Simulation summary

Sc₃Ru₂Ir in P3̄m1, (101̄0) surface, 7.8 Å film by GGA-PBEsol => density of states within about 0.2 eV of the Fermi level 0.709 states/eV per atom
CaAu2Si2 in I4/mmm, (100) surface, 6.5 Å film by r2SCAN+SOC (remark: doubtful) => density of states within about 0.2 eV of the Fermi level 0.319 states/eV per atom
Ti₂MoAl₃, thin (100)-oriented layer, about 8 Å thick (on the ordered crystal's own axes) by vdW-DF-cx => density of states within about 0.2 eV of the Fermi level 0.614 states/eV per atom
PtNi2Si3 in R3m, (11-20) surface, 3.7 Å film by GGA-PBEsol => density of states within about 0.2 eV of the Fermi level 0.659 states/eV per atom
YNi₂Cu₄ in I4/mmm, (1 0 1) surface, 7.6 Å film by HSE => density of states within about 0.2 eV of the Fermi level 0.394 states/eV per atom
Zr₂CoSi₂ in C2/m, (0 1 0) surface, 5.8 Å film by HSE12s => density of states within about 0.2 eV of the Fermi level 0.615 states/eV per atom
Ti2Ni, (101) film, about 14 Å thick ({310} on the underlying cubic axes), with Zr for the outermost Ti by r²SCAN => density of states within about 0.2 eV of the Fermi level 0.850 states/eV per atom
W₄Mn in I4/m, (1 0 0) surface, 10.3 Å film by HISS => density of states within about 0.2 eV of the Fermi level 0.399 states/eV per atom, spin polarisation near the Fermi level 8.24 %, largest spin moment on one atom 4.208 μB